With PBEsol, we obtain for interstitial O at the 52.2° Σ75 asymmetric GB in bcc W with (3 -4 0)/(2 -11 10) planes (MLFF-screened site, rank 106 out of 117 counting from the most stable, areal solute concentration 0.66 atoms/nm²) (remark: not checked against measurements; it moved off that site as it relaxed) a binding energy relative to the solute's most stable bulk W site, negative when bound of -1.14 eV.